Computed values

AgBC4PN3 (space group R3m), +2.4% uniaxial strain along [11-20], other dimensions held | DFT (PBEsol) | calculated energy gap 3.66 eV
rhombohedral ordered AlAs0.75Sb0.25 (space group R3m) | HSE06 hybrid DFT | calculated energy gap 1.27 eV